At the MACE-MPA-0 (machine-learned potential) level, Ba3SrPt4Ni4 (space group Pmm2) shows an average volume per atom of 20.1 Å^3/atom.
According to GGA-PBEsol, NbWSiC3 (space group P3m1) (-0.8% biaxial strain in the (10-10) plane) has a lowest optical phonon frequency at Γ (imaginary shown as negative) of 79.94 cm^-1.